Crystal  Symmetry  Case  Theory  Least direct gap by G0W0 from HSE06 [eV]  Excess of the least direct gap over the band gap by G0W0 from HSE06 [eV]
HgAs₂O₆  P-31m, No. 162  start: HSE06  G0W0@HSE06  4.37  0.77
lutetium bismuth telluride LuBiTe₃  R3m, No. 160  start: HSE06  G0W0@HSE06  1.33  0.06
bismuth indium telluride Bi₃InTe₆  R3m, No. 160  start: HSE06  G0W0@HSE06  1.03  0.45
InTeS  P2₁/c, No. 14  start: HSE06  G0W0@HSE06  1.31  0.51